Calculated properties

formula; symmetry; functional; crystal density [g/cm3]; energy relative to the most stable decomposition products [meV/atom]; cohesive energy [eV atom⁻¹]; N(EF) [per eV per atom]
BaRhH2; P4/mmm, #123; r²SCAN+rVV10; 6.99; 41; 3.69; 0.22
BaAg3Sb2; P-3m1, #164; DFT-r2SCAN; 7.47; 81; 3.02; 0.53